Calculated properties

PdPtSbI in P3m1, (11-20) surface, 6.3 Å film by PBE -> calculated energy band gap 0.0 eV
tetragonal Cd$_2$ZnS$_2$Se (100) surface in I-4m2, thickness t = 4.1 Å by PBEsol+D3 -> conduction band minimum below the vacuum level 3.5 eV
orthorhombic CrGe$_2$Se$_2$S in Immm by SCAN -> calculated energy band gap 0.0 eV
fluorite-type CoSi$_2$ in Fm-3m by PBEsol -> electronic DOS in a window of about ±0.4 eV centered on the Fermi energy 0.368 states/eV per atom
KBiS2, (11-20) film, about 10 Å thick, with Na for the outermost K by HSE06@PBE -> ionization potential 5.2 eV
tetragonal YInGa$_2$N$_4$ in I-4, substitutional Pb on the Y site, 1 of 4 replaced by r2SCAN -> lattice parameter a 4.884 angstrom, lattice parameter c 9.383 angstrom, average distance from the impurity site to the 4 nearest atoms 2.300 angstrom, ΔV$_{atom}$/V$_{atom}$ 0.590 %
WSe$_2$, isolated sheet by PBEsol -> lattice parameter a 3.272 angstrom, average nearest-neighbor distance ⟨d$_{NN}$⟩ 2.525 angstrom, z$_{max}$ − z$_{min}$ of the atomic positions 3.351 angstrom, mean bond length at the Se site for 3-fold coordination 2.525 angstrom
1T-Li$_2$MnO$_2$ (0001) surface, thickness t = 15.7 Å by PW91 -> conduction band minimum below the vacuum level 0.6 eV
2H-WS2 in P63/mmc, N substituting for S, under +3% of biaxial strain in the (0001) plane, 25% N by PBE+D3(BJ) -> lattice parameter a 3.248 angstrom, lattice parameter c 11.33 angstrom, average distance from the impurity site to the 3 nearest atoms 2.083 angstrom, ΔV$_{atom}$/V$_{atom}$ -5.700 %
hexagonal ordered W$_{0.5}$Mo$_{0.5}$SSe in P-6m2, neutral interstitial S, 24-atom simulation cell, with respect to the elemental phases by PBE+D3(BJ) -> energy of formation 2.9 eV
GeSSe in P3m1, sheet, 3 layers by PBEsol+D3 (remark: doubtful) -> workfunction 5.6 eV
Na4PdPtAs4 in C2/m, (100) surface, 6.8 Å film by PBE (remark: doubtful) -> electronic DOS in a window of about ±0.2 eV centered on the Fermi energy 0.157 states/eV per atom